{"compound": "Rb-atom interstitial in amorphous SiCN:H film material with hydrogen concentration of 39 at.%", "system": "charge state +1, ground-state site in each structural model, averaged over models", "method": "r²SCAN", "remark": "this method missed its lab check; the glass is a bond-switching model", "separation of the rubidium atom from its closest neighbor [Å]": 2.71}